DFT results

Al (space group Fm-3m), Y in solid solution by RPBE on r²SCAN geometries (remark: the same calculation in r2SCAN missed its lab check on differences between solutes) -> equilibrium activation energy of diffusion by vacancies, from its most stable site 0.88 eV
m-ZrO2, Ga at the Zr position neighboring Nb at the Zr position, charge +1, spin 1/2, about C1 symmetry, nucleus: Nb with 7 O at 1.93 to 2.31 Å, part of the defect, 4.1 Å from the atom with the most spin by PBEsol on HSE06 geometries (remark: not checked against measurements; a lower, rearranged state exists) -> quadrupole coupling eQVzz/h of ⁹³Nb -85.9 MHz
metal-insulator-metal stack (amorphous Al2O3, W(110) electrodes, O excess of 6.2 atoms/nm²), O atom (bonded to 2 Al at 1.77 to 1.87 Å and 1 W at 2.53 Å; bonded to the added W; 4.6 Å into the amorphous Al2O3 from the electrode's outer plane) at W on Al's site (2.4 Å into the amorphous Al2O3 from the electrode's outer plane) in a stack by r²SCAN ΔSCF (remark: atoms' shifts narrowly missed their lab check; one small model of the interface; the stack has a lower, rebuilt form; includes a wider rearrangement of the stack; the shift's zero is unsure by a few tenths of an eV) -> core-level O 1s binding-energy shift (relative to the mean line 3 to 5.5 Å from the metal in the amorphous Al2O3 without the defect) -2.14 eV
reaction of MoCl4F with HF to form MoCl3F2 and HCl in the gas phase by ωB97X-D3(BJ) -> Mo-F distance (new bond in the first product) 1.80 Å, Mo-F Mayer bond order (new bond in the first product) 0.99, Hirshfeld charge on the Mo in the first product 0.84 e, H-Cl distance (new bond in the second product) 1.28 Å, H-Cl Mayer bond order (new bond in the second product) 0.99
NbSi2 (space group P6222), free-standing 1.08 nm diameter [2-1-10] nanowire, 30 atoms per repeat, as Nb10Si20 by RPBE on rescaled r²SCAN geometries (remark: not checked against measurements; partly reconstructed from the ideal cut) -> excess energy over the bulk crystal (0 K) 0.694 eV/atom, excess energy per nominal surface area (0 K) 2.02 J/m²
HfO2 in the tetragonal P42/nmc structure with Eu replacing 6.25% of the cations, charge-balanced by vacancies on 1.56% of the O sites, stress-free, one quasi-random Hf30Eu2O63 cell by r2SCAN (remark: the same calculation in r2SCAN+rVV10 missed its lab check; the tetragonal cell is distorted, and is tetragonal only on average) -> energy relative to the polar Pca21 phase 32.0 meV per formula unit
clean Si(001)-2×1, with its top two layers of Ge, band of the As-H stretch of AsH2 bonded to Ge (2 modes per cell) at the reacting site after the step AsH3(g) → AsH2* + H* (at the two atoms of one dimer (bare Ge and bare Ge)), 2.4 nm² cell by PBEsol (remark: the product may have lower forms) -> mean length of the stretching bonds 1.541 Å
fivefold-coordinated site on GaF3(01-12), reaction GaBr2* + F* + HBr(g) → GaBr3* + HF(g) at a top Ga atom (originally bonded to 5 F), 2.01 nm² cell by rev-vdW-DF2//r²SCAN+rVV10 (remark: not checked against measurements; a state may be metastable) -> reaction energy of the ligand's uptake 0.53 eV
coherent epitaxial Si0.5Ge0.5 film on Si(001), Ge atom (bonded to 3 Si at 2.37 to 2.41 Å and 1 Ge at 2.44 Å; 3.8 Å from the defect's centre; 4.9 Å into the Si0.5Ge0.5 from the interface) at a Ge vacancy (charge -1; spin moment 1 μB; 2.1 Å into the Si0.5Ge0.5 from the interface) in a stack by PBEsol ΔSCF on HSE06 geometries (remark: atoms' shifts narrowly missed their lab check; one small model of the interface; the mean of any spin-split line) -> core-level Ge 2p binding-energy shift (relative to the mean line inside the Si0.5Ge0.5 without the defect) -0.30 eV
HfSiO4 (space group I41/amd), Si on Hf's site next to Si on Hf's site, charge -1, spin 1/2, about C1 symmetry, nucleus: O with 2 Si at 1.64 to 2.07 Å and 1 Hf at 2.18 Å, 2.07 Å from the atom with the most spin by DD-PBE0 on HSE06 geometries (remark: this charge is never the stable one) -> isotropic ¹⁷O hyperfine coupling a -53.6 MHz, axial ¹⁷O hyperfine coupling b (A∥ = a + 2b) -10.7 MHz, quadrupole coupling eQVzz/h of ¹⁷O 3.97 MHz, net spin on the atom (in its Voronoi cell) 0.070 electrons
CCHN/CoSi2(110) with mixed Co/Si termination by r²SCAN+rVV10//rev-vdW-DF2 (remark: the same calculation in rev-vdW-DF2 missed its lab check) -> formation energy (against CH4(g), NH3(g) and H2(g)) 3.28 eV
N-substituted o-HfO2 (Pca2₁, polar) with N on 3.12% of anion sites and compensating vacancies on 1.56% of O sites, (001) film at -2% biaxial strain, Hf32O61N2 cell by PBEsol (remark: not checked against measurements) -> lattice constant a 5.120 Å, lattice constant b 4.919 Å, lattice constant c 5.129 Å